First-principles data

r²SCAN+rVV10 predicts that the band of the C-H stretch of CH bonded to three Si (one mode per cell) at the reacting site after the step PH3(g) → PH2* + H* (at the two atoms of one dimer (bare Si and bare C)) on clean Si(001)-2×1 (2.4 nm² cell) (remark: the product may have lower forms) has a mean bond length ⟨r⟩ of the stretching bonds of 1.100 Å and a bond-parallel Cartesian force constant k∥ between the two bonded atoms of 29.7 eV/Å².
LAK on r²SCAN geometries predicts that an O atom (bonded to 1 Ga and 3 Zn at 1.86 to 2.05 Å) in low-density a-InGaZnO₄ (ρ = 4.75 g/cm³) (undefected host, quenched structure no. 2) (remark: such values missed their lab check; a learned potential made the glass) has an electric quadrupole coupling constant C_Q of the O-17 nucleus of 1.55 MHz.
ωB97X-D3(BJ) predicts that the transition state for CH₃CH₂SH + Si(O)(OSiH₃)₃ → CH₂CH₂SH + Si(OH)(OSiH₃)₃ in the gas phase (doublet path; second reactant: a molecular model of a non-bridging oxygen, which is an Si-O radical; surface modeled: silica) has a breaking C–H bond length of 1.17 Å, a bond order (Mayer) of the C–H bond undergoing cleavage of 0.80, a length of the forming O–H bond of 1.47 Å and a Mayer bond order of the incipient O···H bond of 0.20.
CCSD(T)//ωB97X-D3(BJ) predicts that I⁺ fragment ion production via e⁻ + InH₂I → InH₂ + I⁺ + 2e⁻ in the gas phase (remark: not checked against measurements) has a thermochemical threshold Eth(0 K) of 13.28 eV.
r²SCAN-D4//ωB97X-D3(BJ) gives the gas-phase dissociation SeCl → Se + Cl (remark: not checked against measurements) a bond strength (BDE, 0 K) of 2.85 eV.
r2SCAN meta-GGA gives an H atom (neighbours Ga at 1.63 Å (which has 4 O), Zn at 1.76 Å (3 O); nearest O at 2.46 and 2.52 Å) at an O vacancy holding one H (charge -1; as H on metal; the missing O was bonded to 1 Ga and 3 Zn; nearest metals Zn at 1.5 Å, Zn at 1.6 Å, Zn at 1.8 Å, Zn at 2.0 Å and Zn at 3.3 Å) in amorphous Ga-Zn oxide (Ga:Zn = 1:2) (remark: such values missed their lab check, which had only other elements; a learned potential made the glass; metals trap two of the electrons, and in HSE06 such forms are almost never as stable as charge +1) a ²H quadrupole coupling C_Q (eQV_zz/h) of 0.089 MHz and an electric-field-gradient (EFG) asymmetry η of 0.05.
r2SCAN meta-GGA gives B on Si's site next to interstitial H in α-quartz SiO2 (P3221) (charge 0, C1 symmetry, atom: the defect's H, with 1 O as neighbours) an on-site force constant along the stiffest axis (all other atoms fixed) of 48.3 eV/Å², a middle eigenvalue of the on-site force-constant matrix with all other atoms held fixed of 3.21 eV/Å², a self-force constant along the softest principal axis with the rest of the lattice frozen of 0.56 eV/Å² and a H − D isotopic difference in harmonic zero-point vibrational energy (ZPVE) of 86 meV.
PBEsol ΔSCF on r²SCAN geometries gives interstitial Ti in monoclinic HfO2 (P21/c) (charge +4, atom: Hf with 7 O at 1.96 to 2.38 Å and 1 Ti at 2.62 Å, 2.6 Å from the defect) (remark: such values missed their lab check, which had only other elements; the frozen core may make Hf's shifts 10 to 20% too large) a ΔEB(Hf 4f) relative to the perfect crystal of 0.90 eV.
r²SCAN+rVV10//rev-vdW-DF2 predicts that the reaction Co(EtCp)2(g) + 2 SiH4(g) → CoSi2(s) + 2 cyclo[C(CHCH3)CHCHCHCH](g) + 5 H2(g) (remark: this method missed its lab check, putting depositions too far uphill) has a ΔE_elec of reaction of 0.75 eV, a reaction free energy ΔG(T = 200 °C, pi = 1 bar for each gas) of -2.03 eV, a reaction free energy ΔG(T = 300 °C, pi = 1 bar for each gas) of -2.52 eV and a reaction free energy ΔG(T = 400 °C, pi = 1 bar for each gas) of -3.03 eV.
optB88-vdW on rev-vdW-DF2 geometries gives an ordered monolayer of the phosphonic acid C12H24F3O3P (R-PO(OH)2 → RPO3H* + ½ H2, R = 12,12,12-trifluorododecyl) on W(110) (clean surface) (molecules packed at 4.04 per nm², 2 to a cell) (remark: not checked against measurements) a monolayer formation energy per molecule from the uncoated substrate and the vapor (negative values favorable) of -4.15 eV.
rev-vdW-DF2 gives atomic I adsorbed on Ru(0001) a nearest surface Ru distance from adsorbate I of 2.72 Å.
PBEsol ΔSCF on r²SCAN geometries predicts that a Rh interstitial (Rhᵢ) in α-Al₂O₃ (R3̄c) (charge -1, atom: O with 4 Al at 1.85 to 2.33 Å, 1 Rh at 2.00 Å and 2 O at 2.17 to 2.34 Å, part of the defect) (remark: such values missed their lab check) has a ΔEB(O 1s) relative to the perfect crystal of -1.49 eV.
scalar-relativistic PBE0 predicts that the Sc + Rb system (two neutral atoms in free space) (lowest electronic state found, relative to the separated-atom limit) (remark: not checked against measurements) has a pair potential V(r) at r = 0.25 Å of 8353.1 eV, a pair potential V(r) at r = 0.3 Å of 5478.1 eV, a pair potential V(r) at r = 0.35 Å of 3813.7 eV, a pair potential V(r) at r = 0.4 Å of 2655.5 eV, a pair potential V(r) at r = 0.45 Å of 1873.2 eV and a pair potential V(r) at r = 0.5 Å of 1364.9 eV.
PBE0-D3(BJ) predicts that gaseous GeF2(OH)2 has a Ge-F internuclear separation (center-ligand) of 1.710 Å, a Ge-O internuclear separation (center-ligand) of 1.727 Å, an intrinsic atomic orbital (IAO) charge of the central Ge atom of 1.86 e and a q_Bader(Ge), central atom of 2.61 e.
r2SCAN meta-GGA predicts that a self-supporting film (orientation (110), thickness 3.98 nm) of cubic Ta (Im3̄m) (17 monolayers) (remark: this method missed its lab check on elements' work functions) has a Φ of 4.84 eV.
RPBE + transition-state theory with r²SCAN vibrations predicts that the Cu vacancy on Al-terminated θ-CuAl2(001) (most stable termination, unreconstructed) (remark: the same calculation in r2SCAN missed its lab check on pure metals' adatoms; its lowest form is Al vacancy plus Al on Cu's site) has a log10 of the single-defect diffusivity in cm² s⁻¹ at 300 °C of -7.1, a log10 of the surface mass-transport diffusivity δD (cm³/s) at 100 °C, stoichiometric crystal of -26.4, a log10 of the surface mass-transport diffusivity δD (cm³/s) at 300 °C, stoichiometric crystal of -20.1 and a log10 of the surface mass-transport diffusivity δD (cm³/s) at 400 °C, stoichiometric crystal of -18.3.